Si substituting for In, with extra H, close to the interface of amorphous Al2O3 with bixbyite-type In2O3(001), 3.7 Å deep in bixbyite-phase In2O3, relative to interface 1; r²SCAN (remark: one site in one model; shallow levels aren't counted); stable charge across the gap of bixbyite In2O3: 2 e